Formula; Symmetry; Method; Remark; Result
ordered In₀.₅Al₀.₅Sb; #160; HSEsol; -; calculated minimum direct band gap 0.954 eV
Cs₂MoOI₅; #107; PBEsol; not the ground state; electron band mass 0.83 m0
TaMo intermetallic; #67; PET-OMat-S (machine-learned potential); -; formation energy -0.07 eV per atom
Mg₄ZnCd₃Ga₄ intermetallic; #215; HSEsol; -; volume 21.1 Å3/atom